First-principles data

an adatom of Ni on free-standing monolayer arsenene (buckled honeycomb) by HSE06 hybrid DFT (remark: such sites, shapes and spins missed their lab check) -> Bader charge of the Ni atom (charge 0) -0.03 e, net spin moment (charge -1) 1 μB, distance from the Ni atom to its nearest neighbour, As (charge -1) 2.29 Å, height of the Ni atom above the sheet's outer atomic plane (charge -1) 0.25 Å, Bader charge of the Ni atom (charge -1) 0.15 e